{"compound": "lone Ag adatom at a step of V(110) whose edge runs along a close-packed row", "method": "RPBE", "remark": "the same calculation in r2SCAN+rVV10 missed its lab check on metal adatoms; the program warned about an electronic state", "atomic adsorption energy at the ascending step edge, relative to the free atom (negative if bound) [eV]": -2.643}